Formula & Symmetry & System & Theory & Remark & Result \\
\hline
α-germanium & - & Si at a substitutional site & r²SCAN with HSE06 band edges & this method missed its lab check & only stable charge state q 0.00 e \\
polar orthorhombic (Pca21) ZrO2 with Ti on 3.12% of the cation sites & - & stress-free, one quasi-random Zr31TiO64 cell, uniform polarization reversal through the tetragonal structure & DFT (LDA) & not checked against measurements & ferroelectric switching barrier 36.8 meV per formula unit; E$_{reversed}$ − E$_{initial}$ (dopants fixed in place) 0.1 meV per formula unit; ferroelectric polarization P$_s$ along c, half of the total reversal 2P_s 56.6 μC cm⁻² \\
metal-insulator-metal stack (amorphous HfO$_2$, TiN(001) electrodes, O excess of 5.2 atoms/nm²) & - & interstitial O (1.5 Å into the amorphous HfO2 from the electrode's outer plane; nearest its centre are O at 0.0 Å, Ti at 1.9 Å and Ti at 1.9 Å) in a stack & PBEsol on r²SCAN geometries & atoms' shifts narrowly missed their lab check; one small model of the interface; the stack has a lower, rebuilt form; includes a wider rearrangement of the stack; atoms move off their sites & O 1s ΔBE due to the defect (initial state, single atom, r = 2.6 Å from the defect centre) -0.08 eV; N 1s ΔBE due to the defect (initial state, single atom, r = 2.6 Å from the defect centre) -0.14 eV; O 1s ΔBE due to the defect (initial state, single atom, r = 2.9 Å from the defect centre) -0.01 eV; O 1s ΔBE due to the defect (initial state, single atom, r = 3.2 Å from the defect centre) -0.20 eV; Ti 2p ΔBE due to the defect (initial state, single atom, r = 3.3 Å from the defect centre) -0.30 eV; O 1s ΔBE due to the defect (initial state, single atom, r = 3.3 Å from the defect centre) 0.02 eV \\
InGaZnO$_4$ (IGZO) & P2/m & Cr-for-Ga substitution, Ga and Zn ordered in rows, charge 0, spin 3/2, about Cs symmetry, nucleus: In with 6 O at 2.15 to 2.21 Å, 3.63 Å from the atom with the most spin, mean of 2 alike & hybrid DFT (HSE06) & the sign means little, as η is near 1 & indium-115 quadrupole coupling constant eQV_zz/h 152 MHz; EFG asymmetry parameter η 0.91 \\
the aqueous cleavage of the Si-N bond of Si(NH2)2F-NHSiH3 (a cluster model of silicon nitride) by OH⁻ & - & 2 further explicit waters, etchant at 1 mol/L, associative path & ωB97M-V/SMD//B3LYP-D4 & this method missed its lab check & electronic energy of the post-reaction complex with respect to the separated reactants -93.8 kJ mol⁻¹ \\
SiFI* dissociation to SiI* + F* on Si-terminated PtSi(011) (cell axes ordered b < a < c) & - & - & optB88-vdW//rev-vdW-DF2 & the same calculation in rev-vdW-DF2 missed its lab check & intrinsic activation energy of the surface step, from the adsorbed reactant 0.63 eV \\
the reaction hfac* + HCOOH* → Hhfac* + HCOO* on Rh(211) & - & Hhfac: hexafluoroacetylacetone (enol), hfac: hexafluoroacetylacetonate & r²SCAN+rVV10//rev-vdW-DF2 & not checked against measurements; the slab's lower magnetic state isn't used & ΔE of reaction with adsorbates at infinite separation -0.71 eV \\
Ru at the coincidence interface of Cu(001) with TiN(001) & - & one solute atom per 0.83 nm², matched at 13:9 surface cells, rotated by 33.7°, TiN strained by 1.5% and 1.5% & DFT-PBEsol & not checked against measurements; an idealized interface, with no sites tried inside the TiN & E$_{seg}$ at the most favorable segregation site, relative to a substitutional site in bulk Cu (negative if bound) -0.95 eV \\
gaseous TaCl4(O2CH) & - & name: tetrachloro(formato)tantalum & binary-encounter-Bethe (BEB) theory on Hartree-Fock orbitals with an ωB97M-V threshold & not checked against measurements; Hartree-Fock's electronic state may differ from DFT's & total electron-impact ionization cross section at 12 eV 0.0700 Å²; total electron-impact ionization cross section at 15 eV 1.35 Å²; total electron-impact ionization cross section at 20 eV 5.57 Å²; total electron-impact ionization cross section at 30 eV 11.8 Å²; total electron-impact ionization cross section at 50 eV 17.4 Å²; total electron-impact ionization cross section at 70 eV 18.8 Å² \\
the reaction CH3CH* → CH3* + CH* on Cu(111) & - & - & r²SCAN+rVV10//rev-vdW-DF2 & not checked against measurements & ΔE of reaction with adsorbates at infinite separation 0.63 eV \\
Al$_3$Zr (zirconium trialuminide) & I4/mmm & Al-site vacancy, ZrAl3 prototype, tI16 & RPBE & the same calculation in r2SCAN missed its lab check on diffusion in compounds & effective E$_f$ of the defect in stoichiometric material at 300 °C 1.39 eV \\
the reaction CNH* → CN* + H* on Si-terminated MnP-type RhSi(011) (axes b < a < c) & - & - & optB88-vdW//rev-vdW-DF2 & not checked against measurements & ΔE of reaction with adsorbates at infinite separation -0.16 eV \\
dissociative electron attachment to gas-phase MoF$_2$(NH$_2$) forming NH$_2$⁻ and MoF$_2$ & - & - & PBE0-D3(BJ)//ωB97X-D3(BJ) & not checked against measurements & E$_{th}$ (thermochemical, 0 K) 3.16 eV \\
amorphous In-Zn mixed oxide with a molar In-to-Zn ratio of 1:1 & - & O atom (bonded to 3 In and 1 Zn; 3.52 Å from the defect) at an O vacancy (charge +2; the missing O was bonded to 4 In; nearest metals In at 2.1 Å, In at 2.3 Å, In at 2.3 Å, In at 2.6 Å and Zn at 3.0 Å) & DFT (r2SCAN) & such values missed their lab check; a learned potential made the glass & C_Q(¹⁷O) -2.55 MHz; EFG asymmetry parameter η 0.53 \\
gaseous HOBr & - & name: hypobromous acid & ωB97M-V without VV10//ωB97X-D3(BJ) & not checked against measurements & mean electronic polarisability at zero frequency 4.32 Å³ \\
c-silicon & - & Ag at a substitutional site, chemical potentials referenced to the elemental phases & r²SCAN with HSE06 band edges & not checked against measurements & formation energy with the Fermi level at midgap 2.75 eV; most stable charge state with the Fermi level at midgap 0.00 e \\
TiAl$_3$ (titanium trialuminide) & I4/mmm & O bound to the Ti vacancy, 3 Al and 1 Ti around the O atom, energy to form the vacancy counted, O$_2$ gas as the O source, removed Ti placed in a pure Ti reservoir & DFT (r2SCAN) & not checked against measurements & dissolution energy neglecting zero-point vibrations -0.59 eV; zero-point-corrected energy of solution ΔE$_{sol}$ -0.57 eV \\
SiO$_2$ on (001) silicon (model 2) & - & O atom (bonded to 2 Si at 1.61 to 1.63 Å with an angle of 140°; 1.9 Å from the defect's centre; 0.3 Å into the amorphous SiO2 from the interface) at an O vacancy with added H (charge +1; 1.3 Å into the Si from the interface) in a stack & r²SCAN ΔSCF on HSE06 geometries & atoms' shifts narrowly missed their lab check; one small model of the interface & O 1s BE shift (reference: mean peak position inside the amorphous SiO$_2$, defect absent) -0.18 eV \\
CH$_3$CHCH$_2$ on Co/Si-terminated CoSi(100) in the presence of preadsorbed silicon (15.4 × 10¹⁴ atoms/cm²) & - & 1.17 nm² of surface per periodic cell & r²SCAN+rVV10//rev-vdW-DF2 & the same calculation in rev-vdW-DF2 missed its lab check on clean surfaces; the surface itself rearranges; the slab's lower magnetic state isn't used & adsorption energy E$_{ads}$ (negative = bound) -1.89 eV; adsorption energy difference from the bare surface (positive if weaker) -0.42 eV \\
Al(Me-amd)(CH3)2 adsorbed on Co(0001) & - & Me-amd: N,N'-dimethylacetamidinate & RPBE//rev-vdW-DF2 & the same calculation in rev-vdW-DF2 missed its lab check & adsorption energy E$_{ads}$ (negative = bound) 0.51 eV; formation energy relative to Al(s), CH$_4$(g), NH$_3$(g) and H$_2$(g) 6.15 eV \\
Al$_2$O$_3$ on Si(001) with an interfacial SiO$_2$ layer & - & O atom (bonded to 1 Si at 1.57 Å and 1 Al at 1.71 Å with an angle of 153°; 0.4 Å into the amorphous Al2O3 from the SiO2/Al2O3 interface nearest the channel's upper face) in a stack & PBEsol ΔSCF on HSE06 geometries & atoms' shifts narrowly missed their lab check; one small model of the interface; includes this model's interface dipole & O 1s core-level shift relative to the mean binding energy inside the amorphous SiO$_2$ on the channel's top face -0.41 eV; initial-state contribution to the O 1s core-level shift relative to the mean line position inside the amorphous SiO$_2$ on the upper face of the channel -0.49 eV; screening contribution to the O 1s binding-energy shift, referenced to the average inside the amorphous SiO$_2$ on top of the channel 0.08 eV \\
bare Ru(0001) surface & - & C atom (bonded to H and 2 C, and to Ru of the surface; C-C 1.44 Å, C-surface Ru 2.17 Å; one of 2 alike) of intact adsorbed PhSH, at a coverage of 0.99/nm² & PBEsol ΔSCF on r²SCAN+rVV10 geometries & not checked against measurements; at best metastable, as a reacted form is lower & core-level C 1s binding-energy shift (relative to C bonded to H and 2 C in gaseous PhSH, 1.39 and 1.39 Å from its heavy neighbours, after adding the adsorbate-free surface's work function) -0.88 eV \\
α-cristobalite SiO2(101) with 4.9 Si-H per nm² & - & reaction Si-H* + SiMe3(NMe2) → Si-SiMe3* + HNMe2 (SiMe3(NMe2) = (dimethylamino)trimethylsilane), 1.63 nm² cell & optB88-vdW//r²SCAN+rVV10 & not checked against measurements & reaction energy to the adsorbed products, relative to the separated reactants 0.13 eV; ΔE$_r$ for non-interacting reactants going to non-interacting products 0.38 eV; byproduct desorption energy, E$_{des}$ 0.25 eV \\
cubic gallium arsenide & - & Ca-for-Ga substitution, q = -1, n$_{def}$ = 1 × 10²⁰ cm⁻³, no scattering by free carriers & r²SCAN + T-matrix and Boltzmann transport & this method missed its lab check on dopants that give free carriers; the defect's scattering is probably a little low & κ$_{ph}$ at T = 200 K 27.6 W m-1 K-1; κ$_{ph}$ at T = 400 K 16.3 W m-1 K-1; κ$_{ph}$ at T = 600 K 11.6 W m-1 K-1 \\